Simulation summary

r2SCAN meta-GGA run on orthorhombic PtScCa (Pnma) finished: rigidity modulus = 22.7 GPa, Young's modulus = 61.4 GPa, Poisson's ratio = 0.35, mass density = 6.67 g/cc, bulk modulus −V(∂P/∂V) = 69.1 GPa, elastic anisotropy (universal index) = 0.17
r2SCAN meta-GGA run on tetragonal Fe2NdSi2 (I4/mmm) finished: R at λ = 450 nm = 42 %, R at λ = 550 nm = 42 %, R at λ = 633 nm = 45 %, R at λ = 650 nm = 45 %
r2SCAN meta-GGA run on monoclinic CoCu4Br6F (Cm) finished: average spin moment m_s per Co site including the moments it induces = 2 μ_B
r2SCAN meta-GGA run on TlCrOsO6 (P312) finished: number of 5d electrons per osmium atom in filled states = 5.1, occupied Os 5d band centre relative to E_F = -5.04 eV, number of 2p electrons per oxygen atom in filled states = 4.8, occupied O 2p band centre relative to E_F = -4.15 eV
r2SCAN meta-GGA run on ThSi2 (P6/mmm) finished: density of states at the Fermi level with spin-orbit coupling = 0.44 per eV per atom
HSE06 hybrid DFT run on rhombohedral PuUO4 (R-3m) finished: theoretical minimum vertical gap between the valence and conduction bands = 1.17 eV
r2SCAN meta-GGA run on rhombohedral ZnCuPdCa (R3m) finished: Ca 3d partial density of states at the Fermi level per eV per Ca atom = 0.37, Pd 4d partial density of states at the Fermi level per eV per Pd atom = 0.16, Cu 3d partial density of states at the Fermi level per eV per Cu atom = 0.072, Zn 3d partial density of states at the Fermi level per eV per Zn atom = 0.010
r2SCAN+rVV10 run on triclinic HgGeF5 (P-1) finished: electron effective mass m_e* at 13° to [1−11] = 0.57 m₀, electron effective mass m_e* at 13° to [110] = 1.4 m₀, electron effective mass m_e* at 18° to [10−1] = 2.1 m₀
r2SCAN meta-GGA run on orthorhombic TcPaH5 (Immm) finished: optical dielectric constant (real part, 633 nm) = 14, optical dielectric constant (imaginary part, 633 nm) = 16
r2SCAN meta-GGA run on tetragonal Sn3Cu4La2Ge (P-4m2) finished: Ge 4p partial density of states at the Fermi level per eV per Ge atom = 0.32
HSE06 hybrid DFT run on orthorhombic AlBiBa2Se5 (Cmc2_1) finished: theoretical electronic band gap = 2.35 eV
r2SCAN+U+rVV10 run on rhombohedral NiS2O6 (R3) finished: average spin moment m_s per Ni site including the moments it induces = 2 μ_B
r2SCAN+rVV10 run on orthorhombic NiPS (Pbcn) finished: E_above_hull = 3 meV/atom, energy of cohesion = 4.31 eV/atom, mass density = 4.32 g/cc
r2SCAN meta-GGA run on tetragonal Pt2Pd2Fe (I4/mmm) finished: normalized volume derivative of the magnetic moment, (V/M)(dM/dV) = 0.40, bulk modulus −V(∂P/∂V) = 209 GPa
r2SCAN meta-GGA run on orthorhombic Al5Co2La (Immm) finished: absolute value of eQV_zz/h at the cobalt nucleus = 11.7 MHz, Co NQR frequency ν_NQR (highest line) = 2.46 MHz
r2SCAN meta-GGA run on trigonal Fe4NbTi (P-3m1) (remark: metallic, and in good metals electrons carry most of the heat) finished: Pugh's ductility index (B/G) = 1.70, longitudinal sound velocity = 6.08 km s⁻¹, transverse wave speed c_T = 3.49 km s⁻¹, average acoustic velocity = 3.88 km s⁻¹, characteristic Debye temperature Θ = 485 K, κ_L,min = 1.3 W/(m K)